First-principles data

When a Ga-for-Sn substitution (site 1 of 2) in orthorhombic intermetallic Ag2CuSn (#25) (25% Ga doping) is calculated with r2SCAN, the density of electronic states g(E) within roughly 0.4 eV on either side of the Fermi level is 0.258 states/eV per atom.

When orthorhombic nickel monoboride (NiB) (#63) is calculated with r2SCAN, the density of electronic states g(E) within roughly 0.4 eV on either side of the Fermi level is 0.288 states/eV per atom.

We ran PBE on Cr (Im-3m) and found that its density of electronic states g(E) within roughly 0.4 eV on either side of the Fermi level is 0.770 states/eV per atom.

We ran optB88-vdW on monoclinic tantalum tungsten sulfide (TaWS4) (#8) and found that its density of electronic states g(E) within roughly 0.4 eV on either side of the Fermi level is 0.397 states/eV per atom.